Computed values

Crystal	Symmetry	System	Functional	Remark	Result	experiment
C3MoSi2	P3m1	neutral antisite Si on the C sublattice (next to 3 Mo and 1 Si), 24-atom cell, from the pure elements	PBEsol	doubtful: it includes the strain energy of another functional's geometry	formation energy 1.47 eV	-
Ge2I4LaY3	Pm	-	PBE+D3(BJ)	-	mean bond length at the La site for 6-fold coordination 3.116 Å; mean bond length at the Y site for 6-fold coordination 3.024 Å	-
CdZnO2 (cadmium zinc oxide)	R3m	(11-20) slab, 6.9 Å film	CHGNet 0.3.0 (machine-learned potential)	-	surface formation energy 0.49 J m⁻²	-
MgCdS2 (magnesium cadmium sulfide)	P3m1	-	PBE	-	a 4.118 Å; lattice parameter c 6.663 Å; density ρ 3.409 g/cm³; avg. NN distance r_NN 2.493 Å; min. internuclear distance 2.471 Å	-
Co2NiSi6 (cobalt nickel silicide)	Immm	(100) slab, 5.6 Å film	PBEsol	-	N(E) within ~0.2 eV of E_F 0.494 states/eV per atom	-
InGaN2 (indium gallium nitride)	Cm	-	PBEsol	-	conduction-band effective mass 0.06 m_0	-
B20 ruthenium monosilicide	-	-	PBE	-	heat of formation -0.63 eV atom⁻¹	RuSi (phase not stated): formation enthalpy = -0.345 eV/atom (298 K)
LaYAl2O6 (lanthanum yttrium aluminum oxide)	R32	neutral Al vacancy, 40-atom cell	PW91	-	theoretical largest gap near E_F 4.418 eV; theoretical HOMO-LUMO energy gap ΔE_HL 0.074 eV	-